Simulation summary

At the LDA level, the tetragonal WSi$_{2}$ (110) surface (4.5 Å slab) shows a mean distance to the nearest neighbour of 2.517 Å, a distance between the film's outermost nuclei of 2.432 Å and a shortest distance between two atoms of 2.517 Å.
According to PBEsol, the PbBi (110) surface (P4/mmm) (9.8 Å slab) has a mean distance to the nearest neighbour of 3.328 Å, a distance between the film's outermost nuclei of 7.158 Å and a shortest distance between two atoms of 3.291 Å.
According to PBE, the YZnAsO (100) surface (P4/nmm) (7.9 Å slab) has a mean distance to the nearest neighbour of 2.314 Å, a distance between the film's outermost nuclei of 6.142 Å and a shortest distance between two atoms of 2.109 Å.
According to PBE, the RuCu$_{2}$ (001) surface (I4/mmm) (11.6 Å slab) has a mean distance to the nearest neighbour of 2.563 Å, a distance between the film's outermost nuclei of 9.643 Å and a shortest distance between two atoms of 2.563 Å.
At the PBE level, the IrMoO$_{5}$ (010) surface (Amm2) (9.8 Å slab) shows a mean distance to the nearest neighbour of 1.881 Å, a distance between the film's outermost nuclei of 8.821 Å and a shortest distance between two atoms of 1.771 Å.
At the PBE level, the Y$_{2}$AlSi$_{2}$ (100) surface (Immm) (8.2 Å slab) shows a mean distance to the nearest neighbour of 2.677 Å, a distance between the film's outermost nuclei of 6.307 Å and a shortest distance between two atoms of 2.434 Å.
At the PBEsol level, the zeta-Fe2N-type W$_{2}$C (001) surface (7.8 Å slab) shows a mean distance to the nearest neighbour of 2.076 Å, a distance between the film's outermost nuclei of 6.351 Å and a shortest distance between two atoms of 2.058 Å.
At the PBE level, the (0001) surface of beta-Si3N4 (P63/m) (4.4 Å film) shows a mean distance to the nearest neighbour of 1.675 Å, a distance between the film's outermost nuclei of 3.609 Å and a shortest distance between two atoms of 1.617 Å.